With r²SCAN, we obtain for amorphous Co70P17C7B6 (remark: a learned potential made the glass) a harmonic phonon specific heat at 100 K of 0.229 J/g·K, a harmonic phonon specific heat at 150 K of 0.326 J/g·K, a harmonic phonon specific heat at 200 K of 0.386 J/g·K, a harmonic phonon specific heat at 250 K of 0.424 J/g·K, a harmonic phonon specific heat at 300 K of 0.448 J/g·K and a harmonic phonon specific heat at 400 K of 0.476 J/g·K.
With r²SCAN, we obtain for electrons trapped by the film itself in amorphous Zn–Sn–O (20 at.% Zn, 20 at.% Sn and 60 at.% O) (mean value for the sites sampled) (remark: the same calculation in HSE06 failed its lab check; a learned potential made the glass; only 1 of 6 sites gave a value) a (-2/0) charge transition level above the VBM of 2.23 eV.
With HSE, we obtain for amorphous silicon tantalum scandium oxynitride (Ta/(Si+Ta+Sc) = 0.25, Sc/(Si+Ta+Sc) = 0.2, N/(N+O) = 0.29) (remark: a learned potential made the glass) a computed band gap E_g including band-tail states of 3.411 eV.
Calculations on amorphous Zn0.62Ge0.3In0.08O1.34 with r2SCAN+rVV10 (remark: a learned potential made the glass) yield a mean Born effective charge of germanium of 3.34 e, a mean Born effective charge of indium of 3.21 e, a mean Born effective charge of oxygen of -1.92 e and a mean Born effective charge of zinc of 2.13 e.
Calculations on amorphous Al0.51Zr0.28Sr0.21O1.53 with r2SCAN with HSE06's shift (remark: a learned potential made the glass) yield a computed Tauc band gap of 5.592 eV and an index of refraction at 633 nm of 1.827.
With r2SCAN+rVV10, we obtain for amorphous Si-H (18 at.% H, balance Si, 2.341 g/cm3) (remark: a learned potential made the glass) an elastic modulus of 101.266 GPa, an average coordination number of 4.026, a bond length (mean) of 2.326 Å, a per-atom formation energy of 0.256 eV atom⁻¹ and a pressure P of 4.883 GPa.
Calculations on amorphous Ga0.16Ge0.24As0.21Se0.39 with r2SCAN with HSE06's shift (remark: a learned potential made the glass; this method failed a lab check: Tauc gap, between like materials) yield a computed Tauc band gap of 1.022 eV.
With r2SCAN with HSE06's shift, we obtain for amorphous In0.79Sn0.12Al0.09O1.56 (remark: a learned potential made the glass) an index of refraction at 633 nm of 2.095.
With r2SCAN+rVV10, we obtain for amorphous Al0.39Sn0.32Zn0.29O1.51 (remark: a learned potential made the glass; this method failed its lab check; its conductivities tend to be low) a k_AF (T = 600 K) of 0.988 W/m-K.
Calculations on the La_Zr defect in amorphous Zr–Si–O (16.7 at.% Zr, 16.7 at.% Si and 66.7 at.% O) (mean value for the sites sampled) with r²SCAN (remark: the same calculation in HSE06 failed its lab check; a learned potential made the glass) yield a (-1/0) charge transition level above the VBM of 0.75 eV.
With r²SCAN, we obtain for amorphous Ni–Nb (60 at.% Ni and 40 at.% Nb) (remark: a learned potential made the glass) a harmonic phonon specific heat at 100 K of 0.207 J/g·K, a harmonic phonon specific heat at 150 K of 0.268 J/g·K, a harmonic phonon specific heat at 200 K of 0.297 J/g·K, a harmonic phonon specific heat at 250 K of 0.313 J/g·K, a harmonic phonon specific heat at 300 K of 0.322 J/g·K and a harmonic phonon specific heat at 400 K of 0.332 J/g·K.
With r²SCAN, we obtain for amorphous Fe0.75Hf0.1B0.15 (remark: a learned potential made the glass) a specific mass of 8.60 g/cm³.